DFT results

Ca3TaN3 (Cmcm), (001) surface, 7.6 Å film by N12 → ionization energy 2.82 eV
AuCuCs₂Cl₂Br₄ (I4/mmm, no. 139) by r2SCAN+D3(BJ)+SOC → electron effective mass m* 0.28 m₀
Zn₂Rh₄HfSi (P4/mmm, no. 123), arsenic substituting for silicon (As_Si), 1 out of 4 by optPBE-vdW → DOS near EF (about ±0.4 eV) 0.276 states/eV per atom
CuPt₃Ca₃ (Cmcm, no. 63), zinc substituting for copper (Zn_Cu), 1 out of 6 by r²SCAN → DOS near EF (about ±0.4 eV) 0.372 states/eV per atom
Mo₃WTaN₅ (P3m1, no. 156), niobium substituting for tungsten (Nb_W), 1 out of 4 by r²SCAN (remark: doubtful: the cell isn't fully relaxed) → DOS near EF (about ±0.4 eV) 0.472 states/eV per atom
InZn₂Au₂ (P4/mbm, no. 127), (100) face, 11.7 Å thick film by HSE → work function 4.48 eV
IrNbMg₂ (F-43m, no. 216), (110) face, 18.0 Å thick film by r2SCAN+rVV10 → work function 3.93 eV
Ni₄Mo (I4/m, no. 87), (101) face, 11.9 Å thick film by HISS+SOC → DOS near EF (about ±0.2 eV) 0.491 states/eV per atom
NiPt₂Co (P4/mmm, no. 123), (110) face, 7.5 Å thick film by GGA-PBEsol → magnetic moment per atom 0.80 μB/atom
CaMg5As4 (P-3m1), (11-20) surface, 6.4 Å film by SG4 (remark: doubtful: it includes the strain energy of another functional's geometry) → γ_surf 0.91 J/m^2
beta1-AlCu₃, antimony substituting for aluminum (Sb_Al), 1 out of 8 by LDA (remark: doubtful: it includes the strain energy of another functional's geometry) → ΔE_sub 1.55 eV
Al₂Ni₂Y (I4/mmm, no. 139), (100) face, 3.9 Å thick film by GGA-PBEsol → γ_surf 1.75 J/m^2